{"compound": "layered hexagonal (held flat) AlN with Mg on 12.5% of the cation sites and Zr on 12.5% of the cation sites, with the dopants filling adjacent basal planes in turn", "system": "unstrained Al₃₆Mg₆Zr₆N₄₈ supercell", "method": "r2SCAN+rVV10", "Q_Bader(Mg), mean [e]": 1.71, "Q_Bader(Al), mean [e]": 2.51, "Q_Bader(Zr), mean [e]": 2.31, "Q_Bader(N), mean [e]": -2.39}
{"compound": "α-cristobalite SiO₂(101) slab bearing 4.9 single silanols (≡Si-OH) per square nanometer of surface", "system": "band of the Mo-Cl stretch of Cl bonded to Mo (one mode per cell) at the reacting site before the step O-MoCl3(OH)* + H2O → O-MoCl2(OH)2* + HCl (earlier: MoCl5 binds at O-H and loses Cl as HCl, then H2O replaces the grafted group's Cl with OH, releasing HCl), in-plane cell area of 1.6 nm²", "method": "r2SCAN+rVV10", "average length of the stretching bonds [Å]": 2.264, "longitudinal Cartesian force constant between the bonded atoms [eV/Å²]": 14.1}